Computed values

Nb7Al [Pm-3], without spin polarization
functional: DFT-r2SCAN
cell volume per atom: 17.9 Å³/atom

Sr2BiFeO6 [P21/c]
functional: r²SCAN+U
cell volume per atom: 13.3 Å³/atom

WS4 [C2]
functional: r²SCAN+rVV10
cell volume per atom: 24.0 Å³/atom

AlRhS3 [P21/m]
functional: r²SCAN+rVV10
cell volume per atom: 17.4 Å³/atom

Mg6As [P4/mmm]
functional: DFT-r2SCAN
cell volume per atom: 23.6 Å³/atom

Al2MoSe4 [P-1], without spin polarization
functional: r²SCAN+rVV10
cell volume per atom: 23.1 Å³/atom

BeTe4SeO10F4 [Pm]
functional: HSE06+D3
cell volume per atom: 14.5 Å³/atom

SrMn2Ge [P63/mmc]
functional: DFT-r2SCAN
cell volume per atom: 23.1 Å³/atom